## the reaction Ru(hfac)2(CO)2* → Ru(hfac)(CO)2* + hfac* on Ru(0001), hfac: hexafluoroacetylacetonate
rev-vdW-DF2 results
remark: the saddle is mainly another motion than the bond's breaking
stretched Ru-O bond length in the TS geometry (bond breaking): 2.17 Å
magnitude of the imaginary frequency at the transition state in the rigid-slab approximation: 39 cm^-1
net Bader charge on the adsorbate in the activated complex: -1.48 e
zero-point energy contribution to the forward activation barrier: 0.01 eV